Calculated properties

| crystal | space group | system | theory | remark | initial-state Ge 2p core-level binding energy shift relative to the pristine crystal for an atom 4.4 Å from the defect center (higher value of 2 inequivalent site types at that distance) [eV] | Ge 2p binding energy shift relative to defect-free bulk in the initial-state approximation (single atom 4.5 Å from the defect centre) [eV] |
|---|---|---|---|---|---|---|
| diamond-cubic Ge | Fd-3m | P on Ge's site next to interstitial O, at the measured lattice, charge +1 | r²SCAN | such values missed their lab check; one k-point can split like atoms by about 0.3 eV | 0.20 | 0.22 |